DFT results

DFT (r2SCAN) predicts that HgCd2O3 [R-3m] has a phonon thermal conductivity κph in the direction where it is highest, from the Boltzmann equation with r2SCAN at 300 K of 6.95 W m⁻¹ K⁻¹.
DFT (r2SCAN) gives Co2ZnSi [P4/mmm] a mass per unit volume of 8.05 g/cm^3, an E_hull (compound itself excluded from the hull) of -4 meV/atom, a cohesive energy of 4.17 eV atom⁻¹ and an electronic DOS g(EF) of 0.24 per eV per atom.
DFT (r2SCAN) gives BaCu2As4(101) surface [Fddd] a specific surface energy of 0.47 J m-2.
hybrid DFT (HSE06) predicts that KNa2AuO2 [Pnnm] has a calculated band gap Eg of 3.57 eV.